Calculated properties

needle-like strontium hafnium selenide in Pnma, (121)-oriented surface by r2SCAN+rVV10 -> γ_surf 0.74 J m-2
NaCdBi in F-43m, (210) surface by r2SCAN+rVV10 -> γ_surf 0.55 J m-2